Formula, Symmetry, Case, Theory, Remark, Result
β-gallium sesquioxide, "C2/m, monoclinic", "substitutional S on the O site, threefold (two octahedral Ga neighbors) O site, charge +2, S relaxed off the site, no free-carrier scattering, 1e20 defects/cm³", PBEsol (partly with r²SCAN force constants) + T-matrix and Boltzmann transport, the same calculation in r2SCAN missed its lab check on dopants that give free carriers; the longest shear waves are probably too slow, mean phonon-defect scattering rate τ⁻¹ at 1 THz from the mass perturbation VM alone 0.0047 ns⁻¹
c-diindium trioxide, -, "substitutional Ba on the In site, S6-symmetric In site, charge -1, no free-carrier scattering, 1e20 defects/cm³", PBEsol (partly with r²SCAN force constants) + T-matrix and Boltzmann transport, "the same calculation in r2SCAN missed its lab check on dopants that give free carriers; rough, as an atom is too loosely held to be harmonic", mean phonon-defect scattering rate τ⁻¹ at 0.5 THz from the mass perturbation VM alone 0.00066 ns⁻¹; mean phonon-defect scattering rate τ⁻¹ at 1 THz from the mass perturbation VM alone 0.011 ns⁻¹; mean phonon-defect scattering rate τ⁻¹ at 1.5 THz from the mass perturbation VM alone 0.067 ns⁻¹; mean phonon-defect scattering rate τ⁻¹ at 2 THz from the mass perturbation VM alone 0.30 ns⁻¹; mean phonon-defect scattering rate τ⁻¹ at 3 THz from the mass perturbation VM alone 5.3 ns⁻¹; mean phonon-defect scattering rate τ⁻¹ at 4 THz from the mass perturbation VM alone 4.0 ns⁻¹
wurtzite AlN, P63mc, "Ru on Al's site, charge -2, 3 unpaired electrons, no free-carrier scattering, 1e20 defects/cm³", PBEsol (partly with r²SCAN force constants) + T-matrix and Boltzmann transport, the same calculation in r2SCAN missed its lab check on dopants that give free carriers; leaves out scattering by the defect's spin or reorientation, mean phonon-defect scattering rate τ⁻¹ at 2 THz from the mass perturbation VM alone 1.4 ns⁻¹; mean phonon-defect scattering rate τ⁻¹ at 3 THz from the mass perturbation VM alone 12 ns⁻¹; mean phonon-defect scattering rate τ⁻¹ at 4 THz from the mass perturbation VM alone 91 ns⁻¹; mean phonon-defect scattering rate τ⁻¹ at 6 THz from the mass perturbation VM alone 130 ns⁻¹; mean phonon-defect scattering rate τ⁻¹ at 8 THz from the mass perturbation VM alone 64 ns⁻¹; mean phonon-defect scattering rate τ⁻¹ at 12 THz from the mass perturbation VM alone 61 ns⁻¹
monoclinic ZrO2, P21/c, "N on O's site, threefold O site, charge -1, no free-carrier scattering, 1e20 defects/cm³", HSE06 (partly with r²SCAN force constants) + T-matrix and Boltzmann transport, the same calculation in r2SCAN missed its lab check on dopants that give free carriers; the host's anharmonic force constants fit less well than usual, mean phonon-defect scattering rate τ⁻¹ at 2 THz from the mass perturbation VM alone 0.00086 ns⁻¹; mean phonon-defect scattering rate τ⁻¹ at 3 THz from the mass perturbation VM alone 0.0062 ns⁻¹; mean phonon-defect scattering rate τ⁻¹ at 4 THz from the mass perturbation VM alone 0.11 ns⁻¹; mean phonon-defect scattering rate τ⁻¹ at 6 THz from the mass perturbation VM alone 0.50 ns⁻¹; mean phonon-defect scattering rate τ⁻¹ at 8 THz from the mass perturbation VM alone 3.2 ns⁻¹
monoclinic HfO2, P21/c, "Cu on Hf's site, charge -2, 1 unpaired electron, Cu relaxed off the site, no free-carrier scattering, 1e20 defects/cm³", PBEsol (partly with r²SCAN force constants) + T-matrix and Boltzmann transport, the same calculation in r2SCAN missed its lab check on dopants that give free carriers; leaves out scattering by the defect's spin or reorientation; the host's anharmonic force constants fit less well than usual, mean phonon-defect scattering rate τ⁻¹ at 1.5 THz from the mass perturbation VM alone 0.47 ns⁻¹; mean phonon-defect scattering rate τ⁻¹ at 2 THz from the mass perturbation VM alone 1.5 ns⁻¹; mean phonon-defect scattering rate τ⁻¹ at 3 THz from the mass perturbation VM alone 9.0 ns⁻¹; mean phonon-defect scattering rate τ⁻¹ at 4 THz from the mass perturbation VM alone 33 ns⁻¹; mean phonon-defect scattering rate τ⁻¹ at 6 THz from the mass perturbation VM alone 47 ns⁻¹; mean phonon-defect scattering rate τ⁻¹ at 8 THz from the mass perturbation VM alone 42 ns⁻¹